Q: What does r2SCAN+rVV10 give for a freestanding ZrO2 membrane with (101) faces and 5 cation layers, derived from the tetragonal P42/nmc polymorph (Miller indices referred to a 3.6 × 3.6 × 5.2 Å cell, NH substituted for O, 4 per 45 Å² surface cell on each side) (remark: not checked against measurements; sensitive to the arrangement of H; the k-mesh can miss a band edge)?
A: The ionization energy averaged over both surfaces is 5.13 eV, the electron affinity referenced to the mean vacuum level of the two surfaces is 1.35 eV and the calculated E_g (counting any surface states) is 3.78 eV.

Q: What does r2SCAN+rVV10 give for a free-standing (001) slab of monoclinic (P21/c) HfO2 with 12 cation layers (uncovered surfaces) (remark: the same calculation in HSE06 missed its lab check; the k-mesh can miss a band edge)?
A: The mean bulk-based ionization potential (IP) of the top and bottom surfaces is 7.74 eV.

Q: What does one-shot HSE06 on r2SCAN+rVV10 orbitals and geometries give for a free-standing (010) slab of monoclinic (P21/c) Hf0.5Zr0.5O2 with 8 cation layers (Hf and Zr ordered on alternating planes, unpassivated) (remark: this method missed its lab check; the k-mesh can miss a band edge)?
A: The bulk-referenced IP of the surface with the higher vacuum energy is 8.90 eV and the depth of the bulk valence band maximum below the lower of the two surface vacuum levels is 8.87 eV.